Computed values

When Cu(CF2C(O)CHC(CF3)O)(cod) adsorbed on Al/Cu-terminated η2-CuAl(001) (axes b < c < a) (cod: 1,5-cyclooctadiene) is calculated with rev-vdW-DF2, the d_max(O-C) within the adsorbate is 1.44 Å and the d_max(C-F) within the adsorbate is 1.41 Å.